DFT results

With HSE06, we obtain for a substitutional C impurity at the Si site next to a substitutional Mg impurity at the Si site in α-quartz SiO2 (charge -1, spin 1/2, about C1 symmetry, nucleus: O with 2 Si at 1.61 to 1.62 Å, 2.52 Å from the atom with the most spin) a ¹⁷O Fermi contact term of -16.8 MHz, an anisotropic ¹⁷O hyperfine coupling constant b (A∥ = a + 2b) of -8.21 MHz, a ¹⁷O quadrupolar coupling constant CQ of -5.23 MHz, an asymmetry parameter η of 0.15, a N↑ − N↓ in the atom's Voronoi cell of 0.043 electrons and a PAW-sphere s spin population of the atom of 0.002 electrons.

Calculations on a substitutional Mg impurity at the Hf site next to a vacant O site in baddeleyite-type HfO2 (charge +1, spin 1/2, on the O site with 3 Hf at a mean 2.08 Å, about C1 symmetry, nucleus: O with 3 Hf at 2.04 to 2.17 Å, 2.58 Å from the atom with the most spin) with DD-PBE0 on HSE06 geometries (remark: this charge is never the stable one) yield a ¹⁷O Fermi contact term of -16.2 MHz, an anisotropic ¹⁷O hyperfine coupling constant b (A∥ = a + 2b) of -13.1 MHz and a N↑ − N↓ in the atom's Voronoi cell of 0.075 electrons.